Simulation summary

a HfS<sub>2</sub> monolayer on a polar CuInP<sub>2</sub>Se<sub>6</sub> monolayer (commensurate √3×√3/1×1 stack, 30° relative rotation, matching strain applied to the polar layer, its dipole moment directed away from HfS<sub>2</sub>, which faces its copper-free side) was studied in optB86b-vdW (remark: not checked against measurements), where its step in the planar-averaged electrostatic potential, upper vacuum minus lower equals -0.422 V. single-layer PtS<sub>2</sub> stacked on polar single-layer Ga<sub>2</sub>Te<sub>3</sub> with the α-In<sub>2</sub>Se<sub>3</sub> structure (commensurate 2×2/√3×√3 heterobilayer, twist angle 30°, strain applied to the polar layer, whose dipole points at PtS<sub>2</sub> on its 4-fold coordinated face) was studied in optB86b-vdW (remark: not checked against measurements; rough, as the gap is nearly or fully closed), where its step in the planar-averaged electrostatic potential, upper vacuum minus lower equals 0.394 V.